{"formula": "KAgY2F8", "sg": "P21/m", "case": "(110)-oriented surface", "xc": "DFT-r2SCAN", "γ_surf [J/m²]": 0.60}
{"formula": "BaAgZnAlTe4", "sg": "I-4", "case": "(001)-oriented surface", "xc": "r²SCAN+rVV10", "γ_surf [J/m²]": 0.43}